Calculated properties

[ωB97M-V//ωB97X-D3(BJ)] gas-phase ion-pair formation e⁻ + SiMe3(acac) → SiMe2(acac)⁺ + CH3⁻ + e⁻, acac: acetylacetonato (remark: not checked against measurements): thermochemical threshold at 0 K = 7.21 eV
[B2GP-PLYP-D3(BJ)//ωB97X-D3(BJ)] the gas-phase ion-pair formation e⁻ + MoCp(OMe) → MoCp⁺ + OCH3⁻ + e⁻ (remark: not checked against measurements): thermochemical threshold at 0 K = 9.26 eV
[PBE0-D3(BJ)//ωB97X-D3(BJ)] the gas-phase dissociative ionization e⁻ + Mo(OH)4 → Mo(OH)3 + OH⁺ + 2 e⁻ (remark: not checked against measurements): thermochemical threshold at 0 K = 16.47 eV
[PBE0-D3(BJ)//ωB97X-D3(BJ)] the gas-phase dissociative ionization e⁻ + Zr(NMe2)(OH)3 → Zr(NMe2)(OH)2 + OH⁺ + 2 e⁻ (remark: not checked against measurements): thermochemical threshold at 0 K = 18.13 eV